Computed values

LuSbSe3 (space group No. 15) was studied in r²SCAN+rVV10, where its mean atomic volume equals 29.1 A^3/atom.
Within r²SCANh, Bi23AuAl8O48 (space group No. 6) is found to have a mean atomic volume of 15.1 A^3/atom.
ZnCr4TeS7 (space group No. 160) was studied in r2SCAN meta-GGA, where its mean atomic volume equals 18.9 A^3/atom.
Within r²SCAN+rVV10, HgCd2Se3 (space group No. 9) is found to have a mean atomic volume of 28.6 A^3/atom.
SrNb3O6 (space group No. 182) was studied in r2SCAN meta-GGA, where its mean atomic volume equals 14.1 A^3/atom.
Within r²SCAN+rVV10, Ga3BSe6 (space group P31m) is found to have a mean atomic volume of 24.7 A^3/atom.
Within r²SCAN+rVV10, Na3Al2H6F3 (space group P63/m) is found to have a mean atomic volume of 16.7 A^3/atom.
Within HSE06 hybrid DFT, LuScAl2O6 (space group Pmn21) is found to have a mean atomic volume of 9.6 A^3/atom.
Ti8Ga5N4 (space group No. 187) was studied in DFT (PBEsol), where its mean atomic volume equals 13.0 A^3/atom.
SmCu(CN2)2 (space group No. 60) was studied in r2SCAN meta-GGA, where its mean atomic volume equals 15.1 A^3/atom.
Within B3LYP, Sr15CaCu32O32 (space group C2) is found to have a mean atomic volume of 15.4 A^3/atom.
Ag2Ga3As4 (space group No. 115) was studied in r2SCAN meta-GGA, where its mean atomic volume equals 22.0 A^3/atom.